Simulation summary

Compound & Space group & Case & Functional & Remark & Result \\
\hline
α-Al2O3 & R-3c & C on O's site next to Ga on Al's site, charge +1, spin 1/2, about C1 symmetry, nucleus: O with 4 Al at 1.83 to 1.99 Å, 2.74 Å from the atom with the most spin & HSE & this charge is never the stable one & isotropic hyperfine parameter a for ¹⁷O -9.16 MHz; uniaxial hyperfine constant b of the oxygen-17 nucleus (A∥ = a + 2b) -3.95 MHz; eQV_zz/h at the ¹⁷O nucleus 2.50 MHz; asymmetry parameter η 0.22; net unpaired spin inside the atomic Voronoi polyhedron 0.023 electrons; s-orbital spin population in the atom's PAW sphere 0.001 electrons \\
monoclinic ZrO2 & P21/c & Sc on Zr's site, charge +1, spin 1, about C1 symmetry, nucleus: O with 1 Sc at 2.19 Å and 2 Zr at 2.19 to 2.30 Å, 2.73 Å from the atom with the most spin & HSE & a lower, rearranged state exists & isotropic hyperfine parameter a for ¹⁷O -25.9 MHz; uniaxial hyperfine constant b of the oxygen-17 nucleus (A∥ = a + 2b) -58.5 MHz; eQV_zz/h at the ¹⁷O nucleus -13.8 MHz; asymmetry parameter η 0.12; net unpaired spin inside the atomic Voronoi polyhedron 0.829 electrons; s-orbital spin population in the atom's PAW sphere 0.012 electrons \\
low quartz (silica) & - & complex of a sulfur-for-oxygen substitution and a magnesium-for-silicon substitution, charge +1, spin 1/2, about C1 symmetry, nucleus: O with 2 Si at 1.62 Å, 2.95 Å from the atom with the most spin & r2SCAN on HSE06 geometries & this charge is never the stable one; in a test radical the isotropic part was over 25% off the all-electron value & isotropic hyperfine parameter a for ¹⁷O -10.8 MHz; uniaxial hyperfine constant b of the oxygen-17 nucleus (A∥ = a + 2b) -3.07 MHz \\
monoclinic hafnium oxide & - & complex of a titanium-for-hafnium substitution and a fluorine-for-oxygen substitution, charge 0, spin 1/2, on the O site with 3 Hf at a mean 2.08 Å, about C1 symmetry, nucleus: O with 1 Ti at 2.00 Å and 2 Hf at 2.04 to 2.11 Å, 2.0 Å from the atom with the most spin & DD-PBE0 on HSE06 geometries & - & isotropic hyperfine parameter a for ¹⁷O 4.50 MHz; uniaxial hyperfine constant b of the oxygen-17 nucleus (A∥ = a + 2b) -1.12 MHz; eQV_zz/h at the ¹⁷O nucleus -0.98 MHz; net unpaired spin inside the atomic Voronoi polyhedron 0.006 electrons \\